Compound, Case, Theory, Remark, E_ads of the molecule (negative = bound) [eV]
amorphous SiO2 with 4.1 OH/nm², "RuO4 adsorbed on a full inhibitor layer of benzotriazole (bound by benzotriazole + OH* → C6H4N3* + H2O; 2.1 per nm²), less one molecule per cell,, A = 1.45 nm² per cell", rev-vdW-DF2//r²SCAN+rVV10, not checked against measurements; one patch of a glass that a learned potential made; the reference layer relaxed to a lower form; the slab has a lower form, -0.39
a-Si3N4 with 4.3 NH2/nm² and 4.3 NH/nm², "(dimethylamino)trimethylsilane adsorbed, A = 1.16 nm² per cell", ωB97M-V//r²SCAN+rVV10, not checked against measurements; one patch of a glass that a learned potential made; the slab has a lower form, -0.79
clean tungsten (110) surface, "bis(cyclopentadienyl)ruthenium adsorbed, A = 1.13 nm² per cell", RPBE//r²SCAN+rVV10, not checked against measurements; crowded by its periodic images; the adsorbed molecule has a nearly broken bond, -0.36
clean ruthenium (0001) surface, "bis(ethylcyclopentadienyl)ruthenium adsorbed on a full inhibitor layer of aniline (bound by aniline → C6H6N* + ½ H2; 1.9 per nm²), A = 1.57 nm² per cell", optB88-vdW//r²SCAN+rVV10, not checked against measurements, -1.16